Relaxed structures from a DFT study of the aqueous cleavage of the Ge-Si bond of GeH2(OH)-SiH3 (a cluster model of SiGe) by HF with H3O⁺; 3 further explicit waters, its parts already together

They can include metastable forms and fragments. Learned potentials proposed many of the starting structures.

The reactants' complex (1 F, 1 Ge, 16 H, 5 O and 1 Si atoms, charge +1, singlet), relaxed in B3LYP-D4 in a continuum of water:
24
pbc="F F F"
O -0.969 1.151 -0.037
Ge -2.417 -0.028 0.042
Si -2.643 -0.67 2.338
F 1.231 -2.049 0.655
O 0.733 0.829 -1.934
O 0.84 -1.71 -2.01
O 2.93 1.435 -0.613
O 1.258 0.259 1.298
H -1.214 2.065 0.18
H -3.604 0.753 -0.549
H -1.95 -1.143 -0.904
H -3.779 -1.615 2.473
H -1.389 -1.325 2.783
H -2.896 0.539 3.161
H 1.248 -1.05 0.951
H 0.014 1.026 -1.232
H 0.767 -0.207 -2.013
H 1.608 1.106 -1.514
H 0.956 -1.953 -1.062
H -0.016 -2.086 -2.268
H 3.17 2.374 -0.548
H 3.741 0.978 -0.891
H 1.962 0.688 0.761
H 0.419 0.633 0.93

The products' complex (1 F, 1 Ge, 16 H, 5 O and 1 Si atoms, charge +1, singlet), relaxed in B3LYP-D4 in a continuum of water:
24
pbc="F F F"
O 1.355 0.984 1.115
Ge 1.185 1.966 -0.368
Si 1.058 -1.264 -3.183
F -0.105 1.119 -1.315
O -2.297 -0.37 -0.604
O -1.425 -1.098 1.68
O 0.993 -1.715 1.166
O -0.798 1.166 2.878
H 0.638 1.153 1.772
H 2.449 1.778 -1.193
H 0.585 3.339 -0.081
H 1.604 -2.357 -4.028
H -0.421 -1.36 -3.165
H 1.476 0.04 -3.75
H 1.11 -2.128 0.296
H -1.579 0.214 -0.93
H 1.284 -0.775 1.052
H -3.09 0.188 -0.567
H 1.592 -1.409 -1.808
H -1.276 -0.247 2.201
H -1.834 -0.813 0.776
H -0.472 -1.445 1.464
H -1.418 1.905 2.763
H -0.613 1.128 3.831

An intermediate (1 F, 1 Ge, 16 H, 5 O and 1 Si atoms, charge +1, singlet), relaxed in B3LYP-D4 in a continuum of water:
24
pbc="F F F"
O 2.386 1.101 1.088
Ge 0.902 1.527 -0.784
Si 1.328 -0.751 -1.372
F -0.321 1.967 -2.175
O 1.142 -0.876 2.539
O -1.425 -0.215 1.852
O -2.162 -1.227 -0.308
O -2.547 0.545 -2.046
H 2.034 0.381 1.665
H 1.954 2.587 -1.129
H -0.034 1.889 0.371
H 1.007 -1.644 -0.235
H 0.513 -1.133 -2.552
H 2.768 -0.886 -1.705
H -2.329 -0.486 -1.039
H 1.387 -1.756 2.208
H 3.296 0.844 0.869
H 1.291 -0.914 3.497
H -1.407 0.752 1.765
H -1.844 -0.787 0.603
H -0.499 -0.471 2.098
H -3.005 -1.687 -0.146
H -2.704 0.143 -2.915
H -1.731 1.096 -2.149

An intermediate (1 F, 1 Ge, 16 H, 5 O and 1 Si atoms, charge +1, singlet), relaxed in B3LYP-D4 in a continuum of water:
24
pbc="F F F"
O 1.779 -1.568 1.613
Ge 1.562 0.107 0.323
Si 0.598 -1.079 -1.519
F -2.228 -1.102 0.539
O -0.584 -2.532 2.184
O -2.13 1.295 0.779
O -1.128 2.496 -1.458
O 1.434 2.024 -0.773
H 0.894 -2.004 1.841
H 0.706 0.772 1.397
H 3.071 0.34 0.388
H 0.236 -2.456 -1.11
H 1.615 -1.133 -2.6
H -0.594 -0.349 -2.008
H -2.171 -0.083 0.632
H 2.362 -2.271 1.281
H -1.205 -2.049 1.595
H -0.695 -3.469 1.957
H -1.489 1.515 1.475
H -1.786 1.734 -0.041
H -1.378 2.03 -2.274
H -1.406 3.417 -1.592
H 2.016 2.102 -1.547
H 0.519 2.262 -1.084

The reactants' complex (1 F, 1 Ge, 16 H, 5 O and 1 Si atoms, charge +1, singlet), relaxed in B3LYP-D4 in a continuum of water:
24
pbc="F F F"
O 1.166 -0.941 -1.487
Ge -0.291 -1.344 -0.215
Si 0.461 -0.274 1.787
F -2.309 -1.635 1.268
O 3.538 -1.602 -0.646
O 0.826 1.668 -1.66
O -3.343 0.477 0.857
O -1.735 2.166 -0.473
H 2.094 -1.201 -1.169
H -1.383 -0.722 -1.081
H -0.227 -2.872 -0.281
H -0.48 0.802 2.171
H 1.809 0.299 1.545
H 0.539 -1.291 2.863
H -2.781 -0.709 1.11
H 3.607 -1.478 0.315
H 1.164 0.05 -1.654
H 3.729 -2.543 -0.79
H 0.826 2.06 -2.549
H 1.5 2.165 -1.168
H -3.562 0.927 1.688
H -2.703 1.079 0.378
H -0.854 1.938 -0.844
H -1.59 2.979 0.034
